First-principles data

According to HSE06, C on O's site next to Y on Al's site in alpha-Al2O3 (R-3c) (charge 0, spin 1, about C1 symmetry, nucleus: Al with 5 O at 1.84 to 2.02 Å and 1 C at 2.10 Å, 2.1 Å from the atom with the most spin) (remark: the isotropic part lacks core polarization) has a ²⁷Al principal hyperfine constant Aii (smallest in magnitude) of 25.0 MHz, a principal ²⁷Al hyperfine coupling of second-largest magnitude of 25.3 MHz and a largest-magnitude principal value of the ²⁷Al hyperfine tensor of 42.1 MHz.
At the RPBE on r2SCAN+rVV10 geometries level, the NbN/o-Hf0.5Zr0.5O2/NbN stack in short circuit ((001)-oriented Pca2_1 film, Nb-terminated (111) electrodes) (d = 8 cation planes, ordered cation sublattice, B1-phase NbN strained to be commensurate with the film, one domain, abrupt junctions, P referred to the cubic fluorite parent phase) (remark: the same calculation in HSE06 missed its lab check; an electrode reconstructed; a band edge may be pinned at the Fermi level; electrons in the film probably pin an interface's barrier) shows an electron barrier height for polarization directed toward the interface of 0.33 eV.
At the HSE06 level, an O atom (bonded to 3 Si at 1.70 to 1.81 Å; 3.6 Å from the defect's centre; 3.6 Å into the amorphous SiO2 from the interface) at an O vacancy (charge +2; 2.9 Å into the amorphous SiO2 from the interface) in a stack of amorphous Al2O3/amorphous SiO2 heterostructure (remark: one small model of the interface) shows an IAO partial charge on O in the ground state of -0.85 e.
According to DD-r2SCAN, a Sr–Nb defect pair (Sr_Hf–Nb_Hf) in m-HfO2 (global-minimum configuration found for each charge state) (remark: not checked against measurements) has a lowest principal value of the defect elastic dipole, q = -1, Fermi energy at the valence-band maximum (expansion positive) of 7.7 eV, a middle eigenvalue of the elastic dipole tensor, charge state -1, EF at the valence band maximum (positive for lattice expansion) of 13.8 eV and a maximum eigenvalue of the elastic dipole tensor Pij for q = -1 and EF = E_VBM (positive = expansive) of 19.4 eV.
According to r2SCAN+rVV10, Al0.75Sc0.25N:Zn,Zr (8.33 and 8.33 cat%, respectively), layered hexagonal structure with the layers fixed flat (fully relaxed, single Al28Sc12Zr4Zn4N48 SQS) (remark: not checked against measurements) has an energy above the wurtzite phase of 79.6 meV per formula unit.
At the r2SCAN level, an added nitrogen atom in amorphous W4N (energetically preferred site, mean of the cells) (remark: a learned potential made the glass) shows a distance from N to the nearest host atom of 2.03 Å and a number of host atoms coordinating N of 5.
According to r2SCAN, an H atom (neighbours Ga at 1.64 Å (which has 3 O), Zn at 2.00 Å (3 O); nearest O at 2.72 and 2.80 Å) at an O vacancy holding one H (charge -1; as H on metal; the missing O was bonded to 1 Ga and 2 Zn; nearest metals Ga at 1.8 Å, Zn at 1.9 Å, Zn at 2.5 Å, Ga at 2.9 Å and Zn at 3.4 Å) in a-InGaZnO (In:Ga:Zn = 1:3:6) (remark: such values missed their lab check, which had only other elements; a learned potential made the glass; it may ionize in a larger cell; metals trap two of the electrons, and in HSE06 such forms are almost never as stable as charge +1) has a NQCC C_Q for ²H of 0.067 MHz and an electric field gradient asymmetry parameter of 0.10.
According to HISS + transition-state theory with a kT/h prefactor, O vacancy close to the GaN(0001)/Al2SiO5 interface (3.0 Å into the amorphous Al2SiO5 from interface 1, the Ga face, (0001), of GaN against Al2SiO5, total charge +1, reaction: H in the O vacancy → the vacancy + H on a nearby anion) (remark: one path at one site in one model; not checked against measurements) has a base-10 logarithm of the zero-point-corrected forward rate in s⁻¹ at 125 °C of -14.5 and a base-10 logarithm of the zero-point-corrected forward rate in s⁻¹ at 400 °C of -3.1.